Simulation summary

formula & space group & case & functional & remark & result \\
\hline
3C-carborundum & F$\bar{4}$3m & Si-vacancy-assisted migration of Si-site Sb, path: the lowest for long-range travel, charge +1 & r2SCAN meta-GGA & not checked against measurements & lowest principal value of the migration dipole tensor, P$_{saddle}$ − ⟨P$_{ground}$⟩ with the ground state averaged over its orientations (positive when it dilates the lattice) 5.2 eV; middle principal value of the elastic dipole difference between the transition state and the orientational average of the ground state, positive for expansion 11.7 eV; largest principal value of the saddle-point elastic dipole tensor relative to the orientationally averaged ground-state dipole tensor (positive for lattice expansion) 31.5 eV \\
W$_2$N (ditungsten nitride) & I4$_1$/amd & interstitial Fe diffusion & r2SCAN meta-GGA & - & Bader charge of Fe in the lowest-energy configuration -0.83 e; μ(Fe) in the lowest-energy state 0 μ_B; defect-induced volume change upon relaxation, lowest-energy state 14.0 Å^3; nearest iron-tungsten separation in the lowest-energy state 2.10 Å \\
ferroelectric orthorhombic hafnium(IV) oxide & - & (Ti$_\text{Hf}$–V$_\text{O}$) defect complex, charge +1, spin 1/2, on the O site with 4 Hf at a mean 2.18 Å, about C1 symmetry, nucleus: Ti with 6 O at 1.91 to 2.30 Å, part of the defect and with the most spin & PBEsol on HSE06 geometries & not checked against measurements; the electron may be partly the host's own & ⁴⁷Ti quadrupolar coupling constant -9.99 MHz \\
Ge(100)-(2×1):Br with one Br on each dimer atom & - & etch step (*Ge)GeBr3 + F(g) → *Ge• + GeBr3F(g) (F• breaking the last Ge-Ge back bond; once the site has reacted with 2 Br2), surface area of 1.28 nm² per cell & HSE06-D3(BJ)//r2SCAN+rVV10 with a ωB97M-V cluster correction & not checked against measurements; includes the strain of a crowded layer; other bonds change too & E$_{rxn}$, isolated reactants to isolated products -5.05 eV; ΔE$_{rxn}$ (separated reactants → adsorbed products, before desorption) -5.58 eV; desorption energy of the volatile product 0.53 eV \\
α-cristobalite SiO2(101) with 4.9 single silanols per nm² & - & reaction O-Ta(NtBu)(NMe2)2* + NH3 → O-Ta(NtBu)(NH2)(NMe2)* + HNMe2 (co-reactant's ligand exchange; following O-H* + Ta(NtBu)(NMe2)3 → O-Ta(NtBu)(NMe2)2* + HNMe2; the grafted Ta is bonded to one O of the surface), 1.63 nm² cell & transition-state theory on rev-vdW-DF2//r2SCAN+rVV10 & r2SCAN+rVV10 missed its lab check on barriers; a lower path may exist & decadic logarithm of the rate of passage over the barrier (s⁻¹ per empty site) starting from gas at 1 Torr and 100 °C -1.3; decadic logarithm of the rate of passage over the barrier (s⁻¹ per empty site) starting from gas at 1 Torr and 200 °C -0.7; decadic logarithm of the rate of passage over the barrier (s⁻¹ per empty site) starting from gas at 1 Torr and 300 °C -0.2; decadic logarithm of the rate of passage over the barrier (s⁻¹ per empty site) starting from gas at 1 Torr and 400 °C 0.1; base-10 logarithm of the forward reaction rate constant (s⁻¹) from the adsorbed complex at 100 °C 2.6; base-10 logarithm of the forward reaction rate constant (s⁻¹) from the adsorbed complex at 200 °C 4.8 \\
near-interfacial La atom occupying one Si site in a stack of SiO$_2$ on the polar planes of 4H-SiC & - & 3.0 Å into the amorphous SiO2 from interface 2, the C face, (000-1), of 4H-SiC against SiO2, at a site bonded to 1 C + 3 O, Fermi level at the VBM of 4H-SiC, against double hcp La and Si & HISS & one site in one model; includes a wider rearrangement of the stack; not converged with the cell's size; a hybrid's energy for a metal is a doubtful reference; not checked against measurements & E$_f$ (q = +1) -0.68 eV \\
2H-MoTe2 & P63/mmc & Cu on Mo's site & r2SCAN+rVV10 with HSE06 band edges & less sure for a partly filled d or f shell; a charge may not be stable; this method missed its lab check & ε(0/-1) − E$_v$ 0.73 eV; E$_c$ − ε(0/-1) 0.46 eV; ε(-1/-2) − E$_v$ 0.85 eV; E$_c$ − ε(-1/-2) 0.33 eV \\
Ni$_3$Al (trinickel aluminide) & Pm$\bar{3}$m & L1₂, sheared along [$\bar{1}$$\bar{1}$2] on (111), normal and other shear stresses relaxed & DFT (PBEsol) & - & shear-induced dilatation at 1.4% shear strain 0.0 %; shear-induced dilatation at 3.5% shear strain 0.0 %; shear-induced dilatation at 7% shear strain 0.2 %; shear-induced dilatation at 10.5% shear strain 0.3 %; shear-induced dilatation at 14% shear strain 0.6 % \\
α-Al$_2$O$_3$ (0001) (hydroxylated, bridging OH: 15.3 nm⁻²) & - & Cl atom (in BCl; bonded to B) of the adsorbed product of the step O-H* + O-BCl2* → (O)2BCl* + HCl (earlier: BCl3 binds at O-H and loses Cl as HCl), θ = 0.73 nm⁻² & r2SCAN on r2SCAN+rVV10 geometries & the product may have lower forms & screening electrons gained by the adsorbate with the core hole (Bader count, which overstates charge transfer) 0.19 \\
GaN(10-10), with one NH2 on each top Ga and one H on each top N & - & Cl atom (bonded to Hf; one of 2 alike) of intact adsorbed HfCl4, coverage 1.01 per nm² & PBEsol ΔSCF on r2SCAN+rVV10 geometries & its lab check passed, but had no case like this & Cl 2p3/2 core-level binding energy (CLBE, from the surface's pre-adsorption vacuum level, aligned to one measured peak) 202.54 eV \\
O interstitial near the Si(001) interface with HfO$_2$ & - & 0.6 Å into the Si from interface 1, the upper (001) face of Si against HfO2, bonded to 2 Si at charge 0, bonded to 1 Hf + 1 Si at charge -2, Fermi level at the VBM of Si, against O2 molecules & HSE06 hybrid DFT & one site in one model; not converged with the cell's size; not checked against measurements & E$_f$ (q = 0) -4.28 eV \\
C & Fd-3m & O on C's site next to O on C's site, charge +1, spin 1/2, about Cs symmetry, nucleus: C with 4 C at 1.54 to 1.55 Å, 2.51 Å from the atom with the most spin, mean of 2 alike & r2SCAN on HSE06 geometries & - & Voronoi atomic spin population ρ 0.011 electrons \\
amorphous indium gallium zinc oxide with an atomic ratio of In:Ga:Zn = 2:1:3 & - & H atom (neighbours Zn at 1.67 Å (which has 3 O), Ga at 1.81 Å (4 O); nearest O at 2.37 and 2.53 Å) at interstitial H (charge -1; as H on metal; nearest metals Zn at 1.7 Å, Ga at 1.8 Å, In at 2.6 Å, Ga at 3.0 Å and Zn at 3.0 Å) & LAK on r2SCAN geometries & such values missed their lab check, which had only other elements; a learned potential made the glass; usually not the lowest form at this charge & C_Q(²H) 0.072 MHz; electric-field-gradient (EFG) asymmetry η 0.05 \\
wurtzite AlN with Y on 33.3% of the cation sites & - & (0001) film at -2% biaxial strain, one quasi-random Al32Y16N48 cell, uniform polarization reversal through the layered hexagonal structure & r2SCAN+rVV10 & not checked against measurements & activation barrier for ferroelectric switching 441.5 meV per formula unit; ΔE between final and initial polarization states, E$_{final}$ − E$_{initial}$, with dopants kept on their original sites 2.8 meV per formula unit \\
otherwise H-covered Si(110) & - & band of the bend of SiH bonded to Ge and two Si (2 modes per cell) at the reacting site after the step GeH4(g) → GeH3* + H* (at two bonded surface atoms (bare Ge and bare Ge)), 1.3 nm² cell & r2SCAN+rVV10 & the product may have lower forms & harmonic frequency ω of the band's lowest-frequency mode 625 cm-1; ν̃_harm of the band's highest-wavenumber component 630 cm-1 \\
Mn_1 on W(211) & - & - & DFT (PBEsol) & - & closest W separation at the diffusion saddle point (lowest-barrier hop) 2.52 Å; elevation above the unadsorbed surface's outermost atom at the activated state of the easiest hop 1.29 Å; q$_{Bader}$ at the saddle point of the easiest hop 0.20 e; adatom local spin magnetic moment, magnitude, by Hirshfeld analysis at the saddle of the minimum-barrier hop 3.73 μ_B \\
anatase (titanium(IV) oxide) & - & (Y$_\text{Ti}$–Y$_\text{Ti}$) defect complex, charge -1, spin 1/2, about C1 symmetry, nucleus: Y with 6 O at 2.10 to 2.28 Å, part of the defect, 4.64 Å from the atom with the most spin & PBEsol on HSE06 geometries & - & Voronoi atomic spin population ρ 0.000 electrons \\
gas-phase abstraction Pt(CH3)2(cod) + O → Pt(cyclo[CH2CH2CHCHCH2CHCHCH])(CH3)2 + OH & - & cod: 1,5-cyclooctadiene & transition-state theory with Eckart tunneling on PBE0-D3(BJ)//ωB97X-D3(BJ) & not checked against measurements; overstated, as the saddle lies below the reactants & log₁₀[k$_∞$(100 °C)/(cm³ molec⁻¹ s⁻¹)] -9.3; log₁₀[k$_∞$(200 °C)/(cm³ molec⁻¹ s⁻¹)] -9.2; log₁₀[k$_∞$(300 °C)/(cm³ molec⁻¹ s⁻¹)] -9.3; log₁₀[k$_∞$(400 °C)/(cm³ molec⁻¹ s⁻¹)] -9.4 \\
amorphous indium gallium zinc oxide with an atomic ratio of In:Ga:Zn = 3:2:1 & - & O atom (of a hydroxyl; neighbours Zn at 2.00 Å (which has 4 O), In at 2.26 Å (5 O), In at 2.34 Å (6 O); H at 0.980 Å; 0.98 Å from the defect) at interstitial H (charge -1; as a hydroxyl; nearest metals In at 2.4 Å, Zn at 2.4 Å, In at 2.5 Å, Ga at 2.6 Å and In at 3.1 Å) & r2SCAN meta-GGA & not checked against measurements; a learned potential made the glass; metals trap two of the electrons, and in HSE06 such forms are almost never as stable as charge +1; without the cell's charged background, about 0.2 eV higher per unit of positive charge; with the core hole its sign may differ & ΔE$_B$(O 1s, initial state) with respect to the pristine-film O average 0.63 eV; ΔE$_B$(O 1s, initial state) with respect to the same site in the defect-free cell 1.43 eV \\
orthorhombic Sb2Se3 & Pnma & Hf on Sb's site, on the 4c site with 5 Se neighbours at a mean 2.84 Å & r2SCAN+rVV10 with HSE06 band edges & spin-orbit coupling matters here, and is left out; less sure for a partly filled d or f shell; this method missed its lab check & ε(+1/-1) − E$_v$ 1.20 eV; E$_c$ − ε(+1/-1) 0.21 eV \\
TiSi$_2$ (titanium disilicide) & Fddd & C54, axes ordered b < a < c, [100] uniaxial compression, transverse and shear stresses relaxed & RPBE & past the first instability in r2SCAN & true compressive stress at 12% compression 56.5 GPa; true compressive stress at 14% compression 69.1 GPa; true compressive stress at 14.5% compression 70.3 GPa; true compressive stress at 14.8% compression 69.2 GPa; true compressive stress at 15% compression 65.0 GPa; true compressive stress at 16% compression 45.0 GPa \\
second intermediate in the aqueous cleavage of the Si-N bond of Si(NH2)2F-N(SiH3)2 (a cluster model of silicon nitride) by HO2⁻ (keeping its O-O bond) & - & 3 further explicit waters, etchant at 1 mol/L, associative path; at this point: adduct & B3LYP-D4/C-PCM & - & interatomic distance r(Si-N) for the bond to the departing group 1.759 Å; internuclear separation R(Si–O) of the new bond 1.688 Å; bond angle between the newly attached and departing groups 115 deg \\
HCO adsorbed on Ru(0001) precovered with 1.3 dmbd per nm² & - & 1.59 nm² cell, dmbd: 2,3-dimethylbutadiene & rev-vdW-DF2 & this method missed its lab check on clean surfaces; an adsorbed state may be short-lived; the clean surface's cell may differ in width & adsorption energy relative to that on the clean surface (positive = destabilized) 0.02 eV \\
the second transition state in the aqueous cleavage of the Si-O bond of Si(CH3)(OH)2-OSi(OH)3 (a cluster model of a low-k organosilicate) by F⁻ with NH4⁺ & - & 3 further explicit waters, etchant at 1 mol/L, its parts already together, associative path; at this point: Si-O breaks & ωB97M-V/SMD//B3LYP-D4 & - & Si(central)–O(leaving) Wiberg index 0.21; IAO charge on the central Si atom 1.84 e; IAO atomic charge on the departing O atom -1.06 e \\